Computed values

compound; symmetry; functional; result
CdLi2Cl4; Fd-3m, No. 227; r2SCAN+rVV10; formation energy -1.79 eV/atom
Y8Ge5Sb; I-4, No. 82; r2SCAN+rVV10; "equilibrium crystal shape (ECS) elongation 1.03; equilibrium morphology flatness 1; Wulff area ratio A_{hkl}/A_total for the dominant form 18 %; weighted surface energy γ̄ (Wulff shape) 1.35 J m⁻²; E_form (5 nm NP) -0.794 eV/atom; sphericity Ψ of the equilibrium particle shape 0.98"
TiLaSbO6; P2/m, No. 10; DD-r2SCANH with spin-orbit coupling; DD-r2SCANH minimum direct gap minus fundamental gap 0.02 eV
V2AsTe3I; P3m1, No. 156; r2SCAN+D4; average volume per atom 27.2 A^3/atom